A Ga atom (bonded to 4 O; 2.50 Å from the defect) at interstitial H (charge -1; as a hydroxyl; nearest metals Ga at 2.4 Å, Ga at 2.5 Å, Ga at 2.7 Å, Ga at 2.8 Å and In at 3.2 Å) in a-In-Ga-O (cation ratio In:Ga = 1:2) was studied in r²SCAN (remark: not checked against measurements; a learned potential made the glass; it may ionize in a larger cell; metals trap two of the electrons, and in HSE06 such forms are almost never as stable as charge +1; without the cell's charged background, about 0.2 eV higher per unit of positive charge; with the core hole its sign may differ), where its initial-state Ga 1s binding-energy shift (relative to its element's mean in the defect-free film) equals -0.17 eV and its initial-state Ga 1s binding-energy shift (relative to the same atom without the defect) equals -0.18 eV.

A surface W atom (bonded to H and 10 W, and to C of the adsorbate; level with the adsorbate-free surface's top heavy atom; one of 2 alike) beside the adsorbed product of the step NMe2* → NMe* + CH3* (earlier: NMe2 is adsorbed alone) on bare W(110) (coverage 0.88 per nm²) was studied in r2SCAN on r2SCAN+rVV10 geometries (remark: the product may have lower forms), where its Bader charge of W (ground state) equals 0.11 e and its Bader charge of W (with the core hole, counting its charge) equals -0.46 e.

Within r2SCAN+rVV10, the band of the O-H stretch of OH bonded to Hf and Si (one mode per cell) at the reacting site after the step Hf-O-H* + ZnEt2 → Hf-O-ZnEt* + C2H6 (earlier: HfCl4 binds at O-H and loses Cl as HCl, then H2O replaces the grafted group's Cl with OH, releasing HCl (three times)) on low-cristobalite SiO<sub>2</sub>(101) (single-silanol coverage: 4.9 nm⁻²) (cell covering 1.6 square nanometres) (remark: such values missed their lab check in r2SCAN+rVV10; the product may have lower forms) is found to have a harmonic wavenumber of 3666 cm-1, an anharmonic wavenumber (Morse estimate) of 3472 cm-1 and a harmonic wavenumber with D in place of H of 2668 cm-1.

Within r²SCAN, a free-standing 0.82 nm diameter [0001] nanowire of Al3Ir (space group P63/mmc) (27 atoms per repeat, as Al20Ir7) (remark: partly reconstructed from the ideal cut) is found to have a density of states at the Fermi level of 0.271 states/(eV atom).